Q: What does r²SCAN+rVV10 give for the reaction Ru(tmm)(CO)3 → C7H5O3Ru* + H* (by C-H scission; Ru(tmm)(CO)3 = tricarbonyl(trimethylenemethane)ruthenium) at a full inhibitor layer of ethanol (bound by EtOH → C2H5O* + ½ H2; 6.7 per nm²) on bare W(110) slab (slab cell with a surface area of 1.48 nm²) (remark: not checked against measurements; the inhibitors move aside, over an unknown barrier)?
A: The reaction energy (from the separated reactants to the adsorbed products) is 1.45 eV.

Q: What does r²SCAN on r²SCAN+rVV10 geometries give for the reaction Si-N + CH3OH → Si-OCH3 + H-N of one molecule with one Si-N bond in amorphous Si$_{36}$N$_{22}$C$_{28}$H$_{54}$ (SiCN:H, [H] = 39 at.%) (for a single 1.75 Å bond selected for its low transition-state energy, attacked Si coordinated by 1 H and 3 N, leaving N by 3 Si at 113° and 122° to that bond) (remark: the same calculation in r2SCAN+rVV10 missed its lab check on reaction energies; the glass is a bond-switching model)?
A: The reaction energy (from the free gas and the empty glass, negative if favourable) is -0.01 eV.

Q: What does rev-vdW-DF2//r²SCAN+rVV10 give for the reaction O-H* + MoO2Cl2 → O-MoO2Cl* + HCl at a full inhibitor layer of ethanol (bound by EtOH + OH* → C2H5O* + H2O; 4.5 per nm²), less one molecule per cell, on hydroxylated monoclinic ZrO2(-111), with 4.5 bridging OH per nm² (1.33 nm² cell) (remark: not checked against measurements; the separated products may be too high)?
A: The reaction energy (from the separated reactants to the separated products) is -0.93 eV.

Task: estimate the rev-vdW-DF2//r²SCAN+rVV10 result for the reaction C6H17N2Si* + H2 → SiMe2(NMe2)2 + H* at a full inhibitor layer of bis(dimethylamino)dimethylsilane (bound by SiMe2(NMe2)2 → SiC6H17N2* + ½ H2; 2.0 per nm²) on bare Mo(110) slab (slab cell with a surface area of 1.54 nm²) (remark: r2SCAN+rVV10 missed its lab check on layers' densities and losses).
Answer: reaction energy (from the separated reactants to the adsorbed products) -0.34 eV, reaction energy (from the separated reactants to the separated products) 0.24 eV and desorption energy of the gaseous product 0.58 eV

Q: What does rev-vdW-DF2//r²SCAN+rVV10 give for the reaction [C2H5O]* + Ru(EtCp)2 → EtCp* + [C2H5O]Ru(EtCp) (Ru(EtCp)2 = bis(ethylcyclopentadienyl)ruthenium) at a full inhibitor layer of ethanol (bound by EtOH → C2H5O* + ½ H2; 4.7 per nm²) on bare Cu(111) (1.48 nm² cell) (remark: not checked against measurements)?
A: The reaction energy (from the separated reactants to the separated products) is 2.16 eV.

Q: What does optB88-vdW//rev-vdW-DF2 give for the reaction Ti(C6H6)(NH3)* → Ti(C6H6)(NH2)* + H* on N/Ti-terminated TiN(100) (remark: this method puts whole depositions too far uphill)?
A: The reaction energy (each species adsorbed separately) is -0.66 eV.

Task: estimate the rev-vdW-DF2 result for CCCC(ads) → CCC(ads) + C(ads) on mixed-terminated (Ni/Si) NiSi(111) (remark: not checked against measurements; the surface itself rearranges).
Answer: reaction energy (each species adsorbed separately) -0.06 eV

Q: What does HSE06-D3(BJ)//r²SCAN+rVV10 give for the reaction O-H* + IMe → O* and (IMe·H)* (IMe = 1,3-dimethylimidazol-2-ylidene) on amorphous HfO$_2$ with 6.7 OH/nm² (slab cell with a surface area of 1.19 nm²) (remark: not checked against measurements; one patch of a glass that a learned potential made)?
A: The reaction energy (from the separated reactants to the adsorbed products, with the surface annealed) is -1.55 eV.

Q: What does optB88-vdW//r²SCAN+rVV10 give for the reaction Ru(EtCp)* + H2 → RuH* + EtCpH on amorphous Si3N4 with 4.3 NH2 and 4.3 NH per nm², carrying the product of N-H* + Ru(EtCp)2 → N-Ru(EtCp)* + EtCpH (slab cell with a surface area of 1.16 nm²) (remark: not checked against measurements; a structure isn't fully relaxed; its edge-sharing tetrahedra may be unusually reactive; one patch of a glass that a learned potential made; the precursor's own reaction is doubtful; the slab has a lower form)?
A: The reaction energy (from the separated reactants to the adsorbed products) is 0.58 eV and the desorption energy of the gaseous product is 2.65 eV.

Task: estimate the r²SCAN+rVV10//rev-vdW-DF2 result for the reaction SiH2Cl2* → SiHCl2* + H* on Si-terminated ZrSi2(021) (axes c < a < b) (remark: not checked against measurements).
Answer: reaction energy (each species adsorbed separately) -1.39 eV

Q: What does optB88-vdW//rev-vdW-DF2 give for the reaction CHCH(CH)O* + O* → CHCH(C)O* + OH* on Ir(211) (remark: not checked against measurements)?
A: The reaction energy (each species adsorbed separately) is 0.32 eV.

Q: What does r²SCAN+rVV10//rev-vdW-DF2 give for the surface reaction CHCHCHCHCC(ads) → CCHCHCHCC(ads) + H(ads) on the Mo/N-terminated (001) plane of β-Mo$_2$N (remark: not checked against measurements)?
A: The reaction energy (each species adsorbed separately) is -0.08 eV.

Q: What does HSE06-D3(BJ)//r²SCAN+rVV10 give for the etch step HF(g) → F (on 1 Al) + H (on 1 O) (HF splitting its H-F bond, starting over Al and O) on clean α-Al$_2$O$_3$(1$\bar{1}$02) surface (1.22 nm² slab model) (remark: not checked against measurements)?
A: The reaction energy (from the separated reactants to the product) is -2.11 eV.

Q: What does HSE06-D3(BJ)//r²SCAN+rVV10 give for the reaction O-H* + (O)2SiH(NMe2)* → (O)3SiH* + HNMe2 (later ligand exchange; following O-H* + SiH(NMe2)3 → O-SiH(NMe2)2* + HNMe2 and then O-H* + O-SiH(NMe2)2* → (O)2SiH(NMe2)* + HNMe2; the grafted Si is bonded to two O of the surface) on amorphous SiO$_2$ with 4.1 OH/nm² (lateral cell area of 1.45 nm²) (remark: not checked against measurements; may be largely strain; one patch of a glass that a learned potential made)?
A: The reaction energy (to the separated products) is 1.83 eV, the reaction energy (to the adsorbed products, before desorption) is 0.27 eV and the desorption energy of the gaseous product is 1.56 eV.

Q: What does optB88-vdW//rev-vdW-DF2 give for the reaction TiCpCl3* → TiCpCl2* + Cl* on Si-terminated C49-TiSi2(021) (axes a < c < b) (remark: this method puts whole depositions too far uphill; the surface itself rearranges)?
A: The reaction energy (each species adsorbed separately) is -1.88 eV.

Task: estimate the RPBE//rev-vdW-DF2 result for the reaction Al(CH3CH(CH3)O)(C2H5)2* → Al(CH3CH(CH3)O)(C2H5)* + C2H5* on Al-terminated γ-TiAl(110) (remark: this method puts whole depositions too far uphill).
Answer: reaction energy (each species adsorbed separately) -0.27 eV